First-principles data

NH2/TiSi2(021) adsorption system (C49 phase, Si outermost layer, axes ordered a < c < b) by rev-vdW-DF2 → minimum adsorbate–surface N–Si distance 1.81 Å, minimum adsorbate–surface N–Ti distance 2.23 Å, N–H bond length in the adsorbate 1.02 Å
gas-phase reaction MoO2Br2 + SiCl(OSiH3)3 → MoO(OSi(OSiH3)3)Br2Cl, second reactant: a molecular model of a chloride; surface modeled: silica by transition-state theory with Eckart tunneling on PBE0-D3(BJ)//ωB97X-D3(BJ) (remark: not checked against measurements; another of the model's groups binds in the highest saddle, which may lie too low) → log₁₀[k∞(100 °C)/(cm³ molec⁻¹ s⁻¹)] -28.2, log₁₀[k∞(200 °C)/(cm³ molec⁻¹ s⁻¹)] -26.0, log₁₀[k∞(300 °C)/(cm³ molec⁻¹ s⁻¹)] -24.6, log₁₀[k∞(400 °C)/(cm³ molec⁻¹ s⁻¹)] -23.5